Simulation summary

* o-hafnia in Pca2_1, no. 29, substitutional La on the Hf site, net spin 3 μB at charge +2 and 2 μB at charge +1: DFT-HSE06 (remark: the same atoms are lower as another defect; the spin is unsure; such barriers missed their lab check, and real ones can be far lower) classical capture barrier from the configuration-coordinate curves (hole capture at charge +1) 0.13 eV
* alpha-aluminum oxide, substitutional Li on the Al site, net spin 2 μB at charge +2 and 1 μB at charge +1: DFT-r2SCAN (remark: the spin is unsure; one charge would lose its carrier to a band; from an extrapolated curve; such barriers missed their lab check, and real ones can be far lower) classical capture barrier from the configuration-coordinate curves (hole capture at charge +1) 0.31 eV, Marcus capture barrier (hole capture at charge +1) 0.31 eV